| compound | system | functional | remark | result |
|---|---|---|---|---|
| Al-substituted polar orthorhombic HfO$_{2}$ with Al on 6.25% of cation sites and 1.56% of the O sites vacant to compensate it | (111) film at +2% biaxial strain, one quasi-random Hf30Al2O63 cell, uniform polarization reversal through the tetragonal structure | HSE06 on r2SCAN+rVV10 geometries | the tetragonal structure is distorted | calculated VBM–CBM gap (at the transition state) 5.50 eV |
| anatase TiO2 with 2 Lu for Ti and 1 O vacancy in 16 formula units | lowest arrangement found, stress-free, space group P1 | DD-PBE0 on r2SCAN+rVV10 geometries | not checked against measurements; 4f levels left out | calculated VBM–CBM gap 3.80 eV |
| P21/c monoclinic Hf$_{0.5}$Zr$_{0.5}$O$_{2}$ with 6.25% Gd and 3.12% Ce cation-site substitution and 1.56% compensating O-site vacancies | stress-free, one quasi-random Zr15Hf14Gd2CeO63 cell | DFT-r2SCAN | not checked against measurements; 4f levels left out | calculated VBM–CBM gap (counting any defect levels) 2.15 eV |
| antiparallel bilayer of WSi2N4 in AbBcBbA CbBaBbC stacking | sites lettered from the bottom, anions in capitals | HSE06 on r2SCAN+rVV10 geometries | not checked against measurements | calculated VBM–CBM gap 2.71 eV |